- the reaction N2H4* → 2 NH2* on Ru(0001) precovered with 2.0 tmm per nm², 1.02 nm² cell, tmm: trimethylenemethane: harmonic transition-state theory on optB88-vdW//rev-vdW-DF2 (remark: the same calculation in rev-vdW-DF2 missed its lab check on clean surfaces' barriers) 200 °C forward rate constant, log10(k/s⁻¹) 11.2, 300 °C forward rate constant, log10(k/s⁻¹) 11.5, 400 °C forward rate constant, log10(k/s⁻¹) 11.8, lg(k_rev/s⁻¹) at 300 °C, site-normalised, unit coverages -5.8
- surface reaction CH3CH(CH3)OH* → CH3C(CH3)OH* + H* over Ir(111) in the presence of 3.1 adsorbed acac groups per nm², 1.61 nm² cell, acac: acetylacetonate: harmonic transition-state theory on RPBE//rev-vdW-DF2 (remark: the layer has a lower arrangement that the search missed; the layer rearranges into a higher form than its reference, and a lower one may exist; the search may have missed a lower arrangement of the layer; a lower path, on which other bonds change too, may exist; the barrier may be too low, as DFT didn't follow the whole path; may be too fast, as any rise to the separated fragments isn't counted; the reactant is unbound in this method, so this means little) 200 °C forward rate constant, log10(k/s⁻¹) -5.2, 300 °C forward rate constant, log10(k/s⁻¹) -2.1, 400 °C forward rate constant, log10(k/s⁻¹) 0.1